Simulation summary

crystal & space group & case & theory & remark & result \\
\hline
hexagonal germanium(IV) nitride & P6₃/m, No. 176 & β-Si₃N₄ structure, uniaxial tensile stress along [2-1-10] & RPBE & - & tensile stress (true) at 15% extension 28.2 GPa; tensile stress (true) at 17.5% extension 30.8 GPa; tensile stress (true) at 18.8% extension 31.3 GPa \\
monoclinic IGZO & P2/m, No. 10 & magnesium–vacancy defect pair (Mg_Zn–V_In), cation-ordered structure, In site coordinated by 6 O, average distance 2.19 Å, total magnetic moment 1 μB for q = 0 and 2 μB for q = -1, metastable configuration for q = 0 & HISS & the same atoms are lower as another defect; may be a broken-symmetry spin state; the pair isn't bound at some charges & configuration-coordinate difference ΔQ between the q = 0 and q = -1 equilibrium geometries 3.72 amu^½ Å; largest shift in atomic position between the relaxed 0 and -1 charge states 0.24 Å \\
fluorinated β-Ga₂O₃(010) with 2.9 terminal and 8.7 bridging F per nm² & - & etch step *GaF3 + HCl(g) → *GaF3-Cl + H (on 1 O), where Cl is shared with Ga (HCl splitting its H-Cl bond), simulation box with 1.37 nm² in-plane area & r2SCAN+rVV10 & the surface is metastable, as it has a lower form & computed energy gap E_g of the thin slab with its surface states prior to the reaction 3.27 eV; computed transition-state bandgap of the thin slab with surface states 2.26 eV \\
rhombohedral LN & R3c, No. 161 & barium atom occupying a lithium lattice site & DFT-r2SCAN & - & unpaired electron count at charge +1 0.0; unpaired electron count at charge 0 1 \\
the reaction Rh(CH2CHCHCH2)(Cp)* → Rh(CH2CHCCH2)(Cp)* + H* on Rh(111) & - & - & r2SCAN+rVV10//rev-vdW-DF2 & the same calculation in rev-vdW-DF2 missed its lab check; an adsorbate's ring lies on the surface, and has nearly left its metal; the slab's lower magnetic state isn't used & E_a from the adsorbed reactant 0.60 eV \\
cubic yttria & Ia-3, No. 206 & aluminum–nitrogen defect pair (Al_Y–N_O), charge 0, spin 1/2, on the Y site with 6 O at a mean 2.28 Å, about C1 symmetry, nucleus: O with 4 Y at 2.22 to 2.31 Å, 4.69 Å from the atom with the most spin & PBEsol on HSE06 geometries & - & isotropic part of the ¹⁷O hyperfine tensor -4.29 MHz; ¹⁷O anisotropic HFCC A_aniso (A∥ = A_iso + 2A_aniso) -2.12 MHz; net spin within the atom's Voronoi cell 0.013 electrons \\
a-SiO₂ with 4.1 surface OH sites per nm² & - & band of the antisymmetric C-H stretch of CH3 bonded to N (the 2nd highest in wavenumber of 3 such; 2 modes per cell) at the reacting site before the step O-H* + (O)2Hf(NEtMe)2* → (O)3Hf(NEtMe)* + HNEtMe (earlier: Hf(NEtMe)4 binds at O-H and loses NEtMe as HNEtMe, then the grafted group loses NEtMe as HNEtMe to another O-H), computational cell 1.5 nm² in area & r2SCAN+rVV10 & not checked against measurements; one small patch, and a learned potential made the glass & IR intensity per cell with the field normal to the surface 19 km/mol \\
Ge(100)-(2×1), with one OH and one H on each dimer, and every OH on the same side of the row & - & F atom (in F5W; bonded to W) of the adsorbed product of the step O-H* + WF6 → O-WF5* + HF, coverage 0.78 per nm² & r2SCAN on r2SCAN+rVV10 geometries & the product may have lower forms & Bader effective charge of fluorine in the ground state -0.62 e \\
Ga-Zn-O in the amorphous phase (Ga:Zn at. ratio 2:1) & - & O atom (bonded to 2 Ga and 1 Zn; 3.21 Å from the defect) at interstitial H (charge -1; as H on metal; nearest metals Ga at 1.6 Å, Zn at 1.8 Å, Ga at 2.9 Å, Ga at 3.2 Å and Zn at 3.2 Å) & LAK on r2SCAN geometries & such values missed their lab check; a learned potential made the glass; usually not the lowest form at this charge & nuclear quadrupole coupling constant C_Q of ¹⁷O 5.59 MHz \\
gas-phase dissociative ionization e⁻ + Si(GeH3)(NMe2)3 → Si(NMe2)3⁺ + GeH3 + 2 e⁻ & - & - & B2GP-PLYP-D3(BJ)//ωB97X-D3(BJ) & not checked against measurements & minimum energy thermochemically required for the reaction at 0 K 8.07 eV \\
amorphous In-Ga-Zn-O (In:Ga:Zn = 1:3:2) & - & O atom (bonded to 2 In and 2 Zn; 3.75 Å from the defect) at interstitial H (charge -1; as a hydroxyl; nearest metals Ga at 2.3 Å, Zn at 2.4 Å, Zn at 2.7 Å, In at 2.8 Å and Ga at 2.8 Å) & LAK on r2SCAN geometries & such values missed their lab check; a learned potential made the glass; metals trap two of the electrons, and in HSE06 such forms are almost never as stable as charge +1; includes a lasting rearrangement of the glass; the sign means little, as η is near 1 & nuclear quadrupole coupling constant C_Q of ¹⁷O 1.67 MHz \\
transfer of CH₂CH from adsorbed Ir(CH₂CH) to the Ir(100) surface, leaving an Ir adatom & - & - & harmonic transition-state theory on rev-vdW-DF2 & this method missed its lab check on barriers & 200 °C forward rate constant, log10(k/s⁻¹) 8.8; 300 °C forward rate constant, log10(k/s⁻¹) 9.5; 400 °C forward rate constant, log10(k/s⁻¹) 10.0; log10(k_rev/s⁻¹) at 300 °C, per site at unit coverages 6.8 \\
reaction TiCpCl3* → TiCl3* + (Cp)* on Al-terminated Al3Ti(110) precovered with 7.1 CH3 per nm² & - & slab area 1.4 × 10⁻¹⁴ cm² per cell & rev-vdW-DF2 & this method missed its lab check on clean surfaces' barriers; the layer has a lower arrangement that the search missed; the program warned about an electronic state; the layer rearranges into a lower form than its reference; the search may have missed a lower arrangement of the layer; the layer is metastable; only an estimate, as no saddle converged & E_a,app (from the gas-phase reactant) 3.12 eV \\
short-circuited TiN(001)/KNbO₃(001)/TiN(001) heterostructure with KNbO₃ in the tetragonal P4mm phase & - & 17 cation planes thick, ending in KO, rock-salt TiN strained to fit the film, started as one domain, polarity named as it started & PBEsol on r2SCAN+rVV10 geometries & the same calculation in HSE06 missed its lab check; the electrode is strained by up to 6.0%; the film split into two opposed domains, so its polarization and field are only means; carriers spilled into the film in r2SCAN+rVV10, so barriers and fields reflect a pinned band edge, not the interface; rough, as the potential in the film isn't linear & Schottky barrier for electrons Φ_Bn (P away from the contact) -0.51 eV; electron SBH at the interface on the head side of the polarization vector -0.50 eV; hole Schottky barrier height with polarization pointing away from the interface 2.03 eV; Schottky barrier for holes Φ_Bp (P toward the contact) 2.01 eV \\
Pca2₁ Hf₀.₅Zr₀.₅O₂ with 12.5% Ti on the cation sites & - & epitaxially strained to the (001) plane of the polar phase at 0% biaxial strain, in its own lowest-energy orientation, single Hf₁₄Zr₁₄Ti₄O₆₄ SQS & DFT-r2SCAN & not checked against measurements & energy referenced to the polar Pca21 film 0.0 meV per formula unit \\
1T-HfS₂-monolayer-supported Mg4 cluster & - & no reaction with the surface & rev-vdW-DF2 & the same calculation in r2SCAN+rVV10 missed its lab check; the flat form isn't level & ΔE(upright or heaped − flat-lying) -0.06 eV \\